DFT results

r2SCAN+rVV10 run on ZrTi₂S₆ (zirconium titanium sulfide) (P3̄1m) finished: net spin moment = 0.00 Bohr magnetons per atom
r2SCAN meta-GGA run on LiIn₂SbS₂ (I4̄m2) finished: net spin moment = 0.00 Bohr magnetons per atom
DFT (PBEsol) run on Mg₂Ru₂Ge (magnesium ruthenium germanide) (P4/mbm) finished: net spin moment = 0.00 Bohr magnetons per atom
r2SCAN meta-GGA run on Na2TlIrF6 (R3) finished: net spin moment = 0.00 Bohr magnetons per atom
r2SCAN+rVV10 run on MoO₂(OH) (P1) finished: net spin moment = 0.00 Bohr magnetons per atom
r2SCAN+rVV10 run on BeSb₂ (beryllium antimonide) (P4̄m2) finished: net spin moment = 0.00 Bohr magnetons per atom
DFT (PBE) run on NaMgPb (P-62m) finished: net spin moment = 0.00 Bohr magnetons per atom
r2SCAN meta-GGA run on Al3PS3 (Pm) finished: net spin moment = 0.00 Bohr magnetons per atom
HSE06 hybrid DFT run on AsPO₄ (P1) finished: net spin moment = 0.00 Bohr magnetons per atom
r2SCAN meta-GGA run on Cs₃NaTe₂ (cesium sodium telluride) (Cmcm) finished: net spin moment = 0.00 Bohr magnetons per atom
HSE06 hybrid DFT run on AgTaO₃ (silver tantalum oxide) (R3̄c) finished: net spin moment = 0.00 Bohr magnetons per atom
r2SCAN meta-GGA run on TiMo2 (P-3m1) finished: net spin moment = 0.00 Bohr magnetons per atom
r2SCAN+rVV10 run on Sr2PI (R-3m) finished: net spin moment = 0.00 Bohr magnetons per atom
r2SCAN meta-GGA run on Fr₂HfCl₆ (francium hafnium chloride) (Fm3̄m) finished: net spin moment = 0.00 Bohr magnetons per atom
r2SCAN meta-GGA run on TiMo2Sn (P42/mmc) finished: net spin moment = 0.00 Bohr magnetons per atom
r2SCAN meta-GGA run on BaICl (P4/nmm) finished: net spin moment = 0.00 Bohr magnetons per atom
r2SCAN+rVV10 run on MgAl₂SiAs₄ (I4̄2m) finished: net spin moment = 0.00 Bohr magnetons per atom
r2SCAN meta-GGA run on Ga₅Si₉As₆ (P4̄m2) finished: net spin moment = 0.00 Bohr magnetons per atom
DFT (PBEsol) run on BiWO₃ (bismuth tungsten oxide) (Pm3̄m) finished: net spin moment = 0.00 Bohr magnetons per atom
r2SCAN+rVV10 run on Pt₂H (platinum hydride) (Cm) finished: net spin moment = 0.00 Bohr magnetons per atom
r2SCAN+D4 run on LiPH2S2 (C2/m) finished: net spin moment = 0.00 Bohr magnetons per atom
DFT (PBE) run on La-Au-Al compound LaAuAl (I4₁md) finished: net spin moment = 0.00 Bohr magnetons per atom
r2SCAN+rVV10 run on BaCd2P2 (P-3m1) finished: net spin moment = 0.00 Bohr magnetons per atom
r2SCAN+D4 run on Ga₄P₃SCl (Pnma) finished: net spin moment = 0.00 Bohr magnetons per atom